CaIrO3 (Cmcm)
functional: SCAN
E_f: -1.93 eV atom⁻¹

Mn15Si26 (I-42d)
functional: r²SCAN+D4
E_f: -0.29 eV atom⁻¹